Calculated properties

r2SCAN+rVV10 run on K2NiHgH6 (space group Fm-3m) finished: ΔEf = -0.22 eV per atom
r2SCAN+rVV10 run on Sb2O3 (space group C2/m) finished: elastic shear modulus = 14 GPa, Young's modulus E = 36 GPa
DFT (PBE) run on Mg3B5C (space group P-62m) finished: magnetic moment = 0.00 μB per atom
r2SCAN+rVV10 run on SmZn5 (space group P6/mmm) finished: theoretical density = 7.90 g/cc, decomposition energy ΔEd (compound minus competing phases) = -10 meV atom⁻¹, Fermi-level density of states = 0.31 per eV per atom
r2SCAN meta-GGA run on LiV3O2N2 (space group P6_3/mmc) finished: magnetic moment = 0.00 μB per atom
r2SCAN meta-GGA run on SrHg2ZnO4 (space group I4/mcm) finished: atomic volume = 16.3 Å^3/atom
an optimally tuned hybrid (PBE-based, with a spin-orbit correction) run on Ba3Hf2O7 (space group I4/mmm) finished: computed optimally tuned hybrid-functional separation between the lowest direct gap and the fundamental gap = 0.03 eV
r2SCAN meta-GGA run on Ti2TcGa (space group P4/mmm) finished: atomic volume = 15.2 Å^3/atom